Na$_2$TlNpS$_4$ (P2/m) | r2SCAN | splitting between the top valence band and the next same-spin band 0.07 eV
CaIr$_2$O$_6$ (P$\bar{3}$1m) | r2SCAN | splitting between the top valence band and the next same-spin band 0.00 eV
K$_3$TlNp$_2$Se$_6$ (C2/m) | r2SCAN+rVV10 | splitting between the top valence band and the next same-spin band 0.09 eV
Cs$_2$MnSnO$_4$ (I$\bar{4}$) | r2SCAN+U | splitting between the top valence band and the next same-spin band 0.34 eV
Rb$_2$Sr$_2$NpS$_6$ (C2/m) | r2SCAN+rVV10 | splitting between the top valence band and the next same-spin band 0.07 eV
Cs$_3$TlMn$_2$Cl$_8$ (P$\bar{3}$m1) | r2SCAN+U+rVV10 | splitting between the top valence band and the next same-spin band 0.29 eV
SrMnSnBr$_6$ (P$\bar{3}$1c) | r2SCAN+U+rVV10 | splitting between the top valence band and the next same-spin band 0.38 eV
ZnCoGe$_2$O$_6$ (P2$_1$/c) | r2SCAN+U | splitting between the top valence band and the next same-spin band 0.01 eV
KSr$_2$OsO$_5$ (Immm) | r2SCAN | splitting between the top valence band and the next same-spin band 0.01 eV
Rb$_2$MoOBr$_5$ (I4mm) | r2SCAN+U+rVV10 | splitting between the top valence band and the next same-spin band 0.00 eV
SrHgPaBr6 (P-31c) | r2SCAN+rVV10 | splitting between the top valence band and the next same-spin band 0.00 eV | energy spacing ΔE between the α- and β-spin valence-band tops 0.50 eV
LaAg$_2$O$_4$ (I4$_1$/a) | r2SCAN | splitting between the top valence band and the next same-spin band 0.98 eV
Ba2YPuO6 (C2/m) | r2SCAN | splitting between the top valence band and the next same-spin band 0.04 eV
Cs$_2$AgPuI$_6$ (C2/m) | r2SCAN+rVV10 | splitting between the top valence band and the next same-spin band 0.04 eV | energy spacing ΔE between the α- and β-spin valence-band tops 0.45 eV
Sr4FeRuO8 (Cmmm) | r2SCAN+U | splitting between the top valence band and the next same-spin band 0.14 eV
KTcBr$_6$Cl (P1) | r2SCAN+rVV10 | splitting between the top valence band and the next same-spin band 0.03 eV